First-principles data

Formula  Symmetry  Theory  Remark  Activation barrier Ea for dissociating gaseous H2O on the surface with the exchange-correlation functional employed [eV]
rhombohedral PbNb2O6(11-20) surface  R3m  the study of a molecule's splitting in DFT (r2SCAN, on a path from the gas that only a learned potential relaxed)  on (11−20)  0.00
Y4Zr3O12(111) surface  P-1  the study of a molecule's splitting in DFT (r2SCAN, on a path from the gas that only a learned potential relaxed)  on (111)  0.00
CaSc2O4(001) surface  Pnma  DFT (r2SCAN)  on (001), with the saddle 0.51 eV below the gas  0.00